Simulation summary

At the optB86b-vdW level, orthorhombic Sr3Ir [Pnma] shows an atomic volume of 34.0 A^3/atom.
According to the study of adsorption in HSE06 (starting from r2SCAN's structures), the monoclinic Pd5Se (1 1 1) surface [C2/m] has a ΔE_C* (HSE06) of 1.622 eV.
At the r²SCAN level, rhombohedral GeAs2Te4 [R-3m] shows a mass density of 6.02 g/cc and a cohesive energy of 2.65 eV/atom. As measured, it has a density of 6.26 g/cm³ (trigonal, X-ray density).
According to evGW0 from r2SCAN, chalcopyrite ZnSnP2 [I-42d] has a smallest direct gap from eigenvalue self-consistent GW0 of 1.75 eV. Experimentally, it has a band gap of 1.66 eV (chalcopyrite, at Γ).
At the r2SCAN+rVV10 level, rhombohedral HgSn(BO3)2 [R-3] shows an atomic volume of 10.9 A^3/atom.
At the r²SCAN level, tetragonal Pu5AsS4 [I4/m] shows an elongation of the Wulff shape of 1, an equilibrium crystal shape (ECS) flatness of 1, a Wulff-shape surface energy Σγ_hkl A_hkl/ΣA_hkl of 0.78 J m-2, an E_form (5 nm NP) of -1.868 eV/atom, a degree of sphericity of the equilibrium crystal habit of 0.81 and an area fraction of {001} facets in the Wulff shape of 34 %.
According to r²SCAN, the (112) surface of Mn5B3 [I4/mcm] has a specific surface energy of 2.76 J m-2.
At the r²SCAN level, tetragonal Ta3Tc [P4/mmm] shows an elongation of the Wulff shape of 1, an equilibrium crystal shape (ECS) flatness of 1, a Wulff-shape surface energy Σγ_hkl A_hkl/ΣA_hkl of 3.02 J m-2, an E_form (5 nm NP) of 0.082 eV/atom and a degree of sphericity of the equilibrium crystal habit of 0.96.
According to r²SCAN, the rhombohedral Mg2OsCu3 (01-12) surface [R-3m] has a specific surface energy of 1.58 J m-2.
According to r²SCAN, the tetragonal Be2SnSiP4 (0 0 1) surface [I-4] has a specific surface energy of 1.21 J m-2.
According to rev-vdW-DF2, rhombohedral In3Se4 [R-3m] has an E_f of -0.50 eV/atom.
According to r2SCAN+rVV10, the orthorhombic Cu2GaTe3 (1 2 1) surface [Imm2] has a specific surface energy of 0.57 J m-2.
According to HSE, trigonal CuAlP2Se6 [P312] has a calculated min. direct gap of 1.89 eV.
At the r2SCAN (on a learned potential's structures, which DFT didn't relax again where its forces were small, with any size correction from that potential's own relaxations) level, scheelite-type BaWO4 [I41/a] (ion: Cu, by: interstitial, directions: 1) shows a diffusion barrier of interstitial copper along the most favourable path of 0.521 eV.
At the the study of a defect (r2SCAN, against HSE06's band edges) level, a Na interstitial in monoclinic Cu2CdSnSe2S2 [C2] shows a defect formation energy at mid-gap under the most favorable growth conditions of 1.30 eV and a ΔEf of the interstitial (EF at mid-gap, μ of the pure element) of -0.47 eV.
At the r2SCAN+rVV10 level, the orthorhombic AgCdInSe3 (1 1 0) surface [C2221] shows a specific surface energy of 0.39 J m-2.
According to r2SCAN+U, the (001) surface of Sr2GdMoO6 [P21/c] (on: cation) (remark: with the NH3 split) has an E_ads(NH3) on a metal or metalloid ion of -1.48 eV.
At the r²SCAN level, orthorhombic PdGeTe [Pca21] shows an atomic volume of 21.2 A^3/atom.
At the r2SCAN+rVV10 level, the monoclinic Hg3Sb2As4 (1 1 0) surface [C2/c] shows a specific surface energy of 0.53 J m-2.
According to r2SCAN with spin-orbit coupling, orthorhombic AgCd2GaS4 [Pmn21] has a Rashba contribution to the spin texture at the conduction band edge (r2SCAN) of 0.00 % and a valence-band-edge valley splitting calculated with r²SCAN of 0.000 meV.
According to r²SCAN, cubic Cu63Sb [Fm-3m] has a magnetic moment per atom of 0.00 μ_B/atom.
At the DD-RSH-CAM with spin-orbit coupling level, orthorhombic Mg2HgS3 [Fdd2] shows a calculated bandgap difference (lowest direct − fundamental, DD-RSH-CAM) of 0.00 eV.
At the HSE level, triclinic Sr7Pa4MoF44 [P1] shows a calculated min. direct gap of 3.50 eV.
At the r2SCANh level, monoclinic Ag8BiGa7O16 [C2/m] shows a calculated electronic band gap of 1.98 eV.
According to r²SCAN, the (100) surface of BaLu2O4 [Pnma] has a specific surface energy of 0.99 J m-2.
At the HSE level, monoclinic Sr11MgV24O72 [Pm] shows a bandgap calculated with spin–orbit coupling (SOC) of 4.22 eV.
At the HSE06 with spin-orbit coupling level, Pb2ZrTiO6 [I4mm] shows a CB-edge spin splitting Δc from HSE06 of 22 meV, a HSE06 linear spin-splitting constant α_CBM of 0.46 eV Å, a HSE06 Rashba fraction of the CBM spin texture of 100 %, a HSE06 single-axis weight of the spin polarisation at the bottom of the conduction band of 50 %, an overall single-axis fraction of the CBM spin texture (HSE06) of 50 % and a ΔE_valley (VBM, HSE06) of 0.000 meV.
According to r2SCAN+rVV10, TlSbSeS [P-1] has a K0 of 23 GPa.
At the HSE level, TiSn2O6 [P-421m] shows an E_f of -2.16 eV/atom.
According to HSE, tetragonal SrPbBi2TiNb2O12 [I4mm] has a calculated electronic band gap of 2.38 eV.
According to r²SCAN, the rock-salt TiC (1 0 0) surface [Fm-3m] has an Ead (intact H2, r2SCAN) of -0.10 eV.
According to GGA-PBEsol, the hexagonal LiPdSb (10-13) surface [P63/mmc] has a specific surface energy of 0.68 J m-2.